compound  theory  remark  isochoric specific heat capacity from harmonic phonons at 100 K [J/(g K)]  isochoric specific heat capacity from harmonic phonons at 150 K [J/(g K)]  isochoric specific heat capacity from harmonic phonons at 200 K [J/(g K)]  isochoric specific heat capacity from harmonic phonons at 250 K [J/(g K)]  isochoric specific heat capacity from harmonic phonons at room temperature [J/(g K)]  isochoric specific heat capacity from harmonic phonons at 400 K [J/(g K)]
a-In₀.₅₇Zn₀.₂₂Sn₀.₁₃Ga₀.₀₈Ox  r2SCAN+rVV10  a learned potential made the glass  0.177  0.256  0.315  0.359  0.389  0.428